Calculated properties

Zn substituting for Hf near the a-HfO2/a-InGaZnO4 interface (site in the amorphous HfO2 film, 2.6 Å off interface 2, CN = 6 (O)) was studied in HSE06 hybrid DFT (remark: one site in one model; includes a wider rearrangement of the stack; involves a charge at which the stack's own anions bond to each other; not converged with the cell's size; this method missed its lab check), where its transition level above valence band of amorphous InGaZnO4 (+1/-2) equals 1.75 eV, its transition level below conduction band of amorphous InGaZnO4 (+1/-2) equals 0.87 eV, its transition level above valence band of amorphous HfO2 (+1/-2) equals 1.29 eV and its transition level below conduction band of amorphous HfO2 (+1/-2) equals 4.26 eV.
Within HSE06 (partly with r²SCAN force constants) + T-matrix, a substitutional cobalt impurity at the aluminum site in sapphire (Al2O3) (q = -1, spin state 2S = 3) (remark: not checked against measurements; the defect's scattering is probably a little low; a charged defect's resonance can depend on the cell's size; leaves out scattering by the defect's spin or reorientation) is found to have a lowest resonant phonon-scattering frequency (sharp or broad, from the scattering phase shifts) of 5.6 THz.
Within r²SCAN+rVV10 on rev-vdW-DF2 geometries, an ordered monolayer of the thiol C6HF5S (R-SH → RS* + H*, R = pentafluorophenyl, H* on a surface anion) on clean rutile SnO2(110) slab (molecular coverage 3.11 nm⁻², 2 per periodic cell) (remark: not checked against measurements; sensitive to the slab's thickness) is found to have a reaction energy per molecule (from the uncoated surface and the gas, negative if favourable) of -2.35 eV.
Within r2SCAN meta-GGA, a Ga atom (bonded to 4 O; 3.10 Å from the defect) at interstitial H (charge +1; as a hydroxyl; nearest metals Ga at 2.5 Å, In at 2.6 Å, Ga at 2.6 Å, In at 2.7 Å and In at 2.9 Å) in amorphous InGaO_x (In/Ga = 1/2) (remark: such values missed their lab check; a learned potential made the glass) is found to have a quadrupole coupling C_Q of ⁷¹Ga of -21.9 MHz and a field-gradient asymmetry η of 0.34.
The band of the antisymmetric C-H stretch of CH3 bonded to C (4 modes per cell) at the reacting site after the step O-H* + Ru(EtCp)(dmpd) → O-Ru(dmpd)* + EtCpH (dmpd = 2,4-dimethylpentadienyl) on hydroxylated α-cristobalite SiO2(101) (single silanols, 4.9 OH/nm²) (1.6 nm² surface cell) was studied in r²SCAN+rVV10 (remark: such values missed their lab check in r2SCAN+rVV10; the product may have lower forms), where its harmonic wavenumber of the band's lowest mode equals 3078 cm-1 and its harmonic wavenumber of the band's highest mode equals 3110 cm-1.
a near-interface V_As plus F for Al2O3 on As-terminated In0.5Ga0.5As(001) (1.1 Å into the In0.5Ga0.5As from its upper (001) interface with Al2O3, arsenic-terminated (interface 1)) was studied in HSE06 hybrid DFT (remark: one site in one model; not checked against measurements), where its passivation reaction energy (negative if exothermic) exchanging atoms with F2 molecules (Fermi level at mid-gap of In0.5Ga0.5As) equals -4.71 eV and its passivation reaction energy (negative if exothermic) from HF, releasing 1/2 H2 (Fermi level at mid-gap of In0.5Ga0.5As) equals -1.80 eV.
Within r2SCAN meta-GGA, the O primary knock-on atom (PKA) in cubic MgO (Fm-3m) (PKA coordinated by 6 Mg, 184-atom supercell, 0 K, recoil direction [0.63 1 -0.58], 40° from the direction to a bonded neighbor, impact parameter 0.9 Å with the Mg atom 3.5 Å ahead, single trajectory, PKA energy 81 eV) (remark: not checked against measurements) is found to have an energy stored in the relaxed damage of 10.10 eV.
monoclinic P21/c HfO2 co-doped with Y (3.12%) and V (3.12%) on the cation sublattice (cell and ions relaxed to zero stress, single Hf30YVO64 SQS cell) was studied in r2SCAN meta-GGA (remark: not checked against measurements), where its mean optical permittivity equals 4.66.
the reactant complex of the gas-phase reaction Ru(cyclo[CHCHCHCHN])(EtCp) + C6H5OH → Ru(OC6H5)(cyclo[CHCHCHCHN]) + EtCpH (singlet; second reactant: a molecular model of a phenolic hydroxyl; surface modeled: an oxidised carbon mask, or a resist; EtCpH: 1-ethylcyclopentadiene) was studied in r²SCAN-D4//ωB97X-D3(BJ) (remark: not checked against measurements), where its enthalpy at 298 K relative to the separated reactants equals -51.8 kJ/mol.
Within r2SCAN meta-GGA, a defect pair of a substitutional fluorine impurity at the oxygen site and the oxygen vacancy in hafnon (HfSiO4) (charge -1, atom: F with 2 Hf at 2.06 to 2.21 Å, 1 O at 2.38 Å and 1 Si at 2.59 Å, part of the defect) is found to have a Bader charge of F (ground state) of -0.77 e.
Within transition-state theory with Eckart tunneling on PW6B95-D3(BJ)//ωB97X-D3(BJ), the gas-phase protolysis BBrF2 + HF → BF3 + HBr (remark: the same calculation in ωB97M-V missed its lab check on rates) is found to have a log10 of the rate constant in cm³ molecule⁻¹ s⁻¹ (100 °C, high-pressure limit) of -18.5, a log10 of the rate constant in cm³ molecule⁻¹ s⁻¹ (200 °C, high-pressure limit) of -17.4, a log10 of the rate constant in cm³ molecule⁻¹ s⁻¹ (300 °C, high-pressure limit) of -16.6 and a log10 of the rate constant in cm³ molecule⁻¹ s⁻¹ (400 °C, high-pressure limit) of -16.0.
a freestanding Hf0.5Zr0.5O2 membrane with (001) faces and 3 cation layers, derived from the polar oIII polymorph (Pca2_1) (c as the polar axis, Hf and Zr alternating plane by plane, 1 by 2 supercell of area 53 Å² with 1 O²⁻ shifted to its positive face from its negative face) was studied in r²SCAN+rVV10 (remark: not checked against measurements; it may have no barrier to the lower form; only metastable), where its effective coordination number in cation layer 1 (counted from the polarization's positive face) equals 4.7, its effective coordination number in cation layer 2 (counted from the polarization's positive face) equals 6.5 and its effective coordination number in cation layer 3 (counted from the polarization's positive face) equals 5.1.
Within collision-limit rate theory on r²SCAN-D4//ωB97X-D3(BJ), the gas-phase protolysis CoCl2 + (CH3)2NNH2 → Co(CH3N(CH3)NH)Cl + HCl (remark: the same calculation in ωB97M-V missed its lab check on rates; no saddle was found, and the real rate may be far lower; the pair may be trapped as a complex) is found to have a log10 of an upper bound on the rate constant in cm³ molecule⁻¹ s⁻¹ (100 °C, high-pressure limit) of -16.0, a log10 of an upper bound on the rate constant in cm³ molecule⁻¹ s⁻¹ (200 °C, high-pressure limit) of -14.5, a log10 of an upper bound on the rate constant in cm³ molecule⁻¹ s⁻¹ (300 °C, high-pressure limit) of -13.6 and a log10 of an upper bound on the rate constant in cm³ molecule⁻¹ s⁻¹ (400 °C, high-pressure limit) of -12.9.
An ordered monolayer of the alcohol C18H38O (R-OH → RO* + H*, R = octadecyl, H* on a surface anion) on bare tetragonal SrTiO3(001), SrO-ended (molecular coverage 4.95 nm⁻², 3 per periodic cell) was studied in optB88-vdW on rev-vdW-DF2 geometries (remark: this kind of calculation missed its lab check; such changes were mostly too negative), where its change in work function on coating (the step in the vacuum level, with no band bending) equals 1.82 eV.
Within DFT (PBEsol), the band of the umbrella of CH3 bonded to O (2 modes per cell) at the reacting site after the step N-H* + SiPh(OMe)3 → N-SiPh(OMe)2* + MeOH on β-Si3N4(0001) with 6.0 NH2/nm² and 6.0 NH/nm² (1.5 nm² surface cell) (remark: not checked against measurements; the product may have lower forms; rough, from few k-points) is found to have an infrared intensity (per cell, summed over both in-plane directions) of 8.1 km/mol.
Within ωB97M-V//ωB97X-D3(BJ), the gas-phase dissociation AlCl2(iPr-amd)⁺ → AlCl2⁺ + iPr-amd (iPr-amd: N,N'-diisopropylacetamidinato) (remark: not checked against measurements) is found to have a dissociation energy at 0 K of 5.18 eV.